Task: estimate the DFT-HSE06 result for a Si atom (bonded to 2 O at 1.56 to 1.59 Å and 1 C at 1.79 Å; 2.1 Å from the defect's centre; 1.0 Å into the amorphous SiO2 from the interface at the C face (000-1) of 4H-SiC) at an O vacancy (charge +2; 2.5 Å into the amorphous SiO2 from the interface at the C face (000-1) of 4H-SiC) in a stack of SiO2 on the polar faces of 4H-SiC (remark: one small model of the interface; atoms move off their sites).
Answer: intrinsic-atomic-orbital (IAO) charge of Si (ground state) 1.63 e

Task: estimate the DFT-HSE06 result for a Si atom (bonded to 3 O at 1.63 to 1.65 Å and 1 Si at 2.39 Å; 1.4 Å from the defect's centre; 4.1 Å into the amorphous SiO2 from the interface) at an O vacancy (charge 0; 3.0 Å into the amorphous SiO2 from the interface) in a stack of orthorhombic Hf0.5Zr0.5O2(100) on amorphous SiO2 (remark: one small model of the interface; the alloy is an ordered stand-in).
Answer: intrinsic-atomic-orbital (IAO) charge of Si (ground state) 1.42 e

Q: What does DFT-HSE06 give for a Si atom (bonded to 1 O at 1.68 Å and 3 Si at 2.32 to 2.36 Å; bonded to the added O; 1.0 Å into the Si from the interface) at a Si dangling bond (backed by three Si, a centre of the Pb family) with added OH (charge 0; 0.7 Å into the Si from the interface) in a stack of Si4O5N2/Si(001) interface (remark: one small model of the interface)?
A: The intrinsic-atomic-orbital (IAO) charge of Si (ground state) is 0.44 e.

Task: estimate the DFT-HSE06 result for a Si atom (bonded to 4 O at 1.58 to 1.85 Å; 3.1 Å from the defect's centre; 2.2 Å into the amorphous SiO2 from the Si/SiO2 interface at the channel's lower face) at an O vacancy (charge +2; 2.6 Å into the amorphous SiO2 from the SiO2/HfO2 interface nearest the channel's lower face) in a stack of HfO2/SiO2 (IL)/Si(001) (remark: one small model of the interface; includes a wider rearrangement of the stack; atoms move off their sites).
Answer: intrinsic-atomic-orbital (IAO) charge of Si (ground state) 1.78 e

Task: estimate the DFT-HSE06 result for a Si atom (bonded to 3 O at 1.61 to 1.65 Å and 1 Si at 2.53 Å; 1.3 Å from the defect's centre; 5.6 Å into the amorphous SiO2 from the other interface) at an O vacancy (charge 0; 5.6 Å into the amorphous SiO2 from the interface) in a stack of SiO2/Si(001) (model 3) (remark: one small model of the interface).
Answer: intrinsic-atomic-orbital (IAO) charge of Si (ground state) 1.40 e